PBEsol gives AsBInP (Pmm2, No. 25) (remark: without LO-TO splitting) a top optical phonon of 590 cm-1.
PBE predicts that InGaSb2 (P3m1) (remark: without LO-TO splitting) has a top optical phonon of 195 cm-1.
PET-OMat-S (machine-learned potential) predicts that ScInS2Se (P2/m) (remark: without LO-TO splitting) has a top optical phonon of 326 cm-1.
MACE-MPA-0 (machine-learned potential) predicts that NaBiTi2O6 (P4/mmm) (remark: without LO-TO splitting) has a top optical phonon of 775 cm-1.
PBE predicts that niobium dioxide (I4$_1$/amd, No. 141) (remark: without LO-TO splitting) has a top optical phonon of 521 cm-1.
Tersoff (force field) gives Ge$_5$Si$_3$ (P3m1, No. 156) (+3.6% uniaxial strain along [1-100]) (remark: without LO-TO splitting) a top optical phonon of 490 cm-1.
PBEsol predicts that TaRhCo2 (P4/mmm) (+1.5% biaxial strain in the (100) plane, other dimensions held) (remark: without LO-TO splitting) has a top optical phonon of 240 cm-1.
In experiments on NbC (Fm-3m), the zone-centre TO phonon is 17 THz (zone-centre optical mode, TO and LO not distinguished). PET-OMAD-S (machine-learned potential) gives B1 niobium carbide (remark: without LO-TO splitting) a top optical phonon of 517 cm-1.
MACE-MPA-0 (machine-learned potential) predicts that HfSiN2O (Cm) (remark: without LO-TO splitting) has a top optical phonon of 876 cm-1.
PBE gives Y4PTe3 (Pm-3m) (remark: without LO-TO splitting) a top optical phonon of 195 cm-1.
PET-MAD-S 1.6+D3(BJ) (machine-learned potential) gives Ga$_2$SeTe (P$\bar{6}$m2, No. 187) (at 4 GPa) (remark: without LO-TO splitting) a top optical phonon of 325 cm-1.
PET-OMat-S (machine-learned potential) gives CoNbRhRu (Pmmm, No. 47) (remark: without LO-TO splitting) a top optical phonon of 213 cm-1.
Experimentally, TlI (CsCl type, Pm-3m) has a zone-centre TO phonon of 53 cm⁻¹ (infrared absorption). r2SCAN predicts that rock-salt thallium iodide (remark: without LO-TO splitting) has a top optical phonon of 49 cm-1.
LDA predicts that ScBi2AlO6 (P-6m2) (remark: without LO-TO splitting) has a top optical phonon of 804 cm-1.
PBEsol gives CoOSeZn (P3m1, No. 156) (remark: without LO-TO splitting) a top optical phonon of 517 cm-1.
PBE gives YGa2N3 (P-3m1) (remark: without LO-TO splitting) a top optical phonon of 597 cm-1.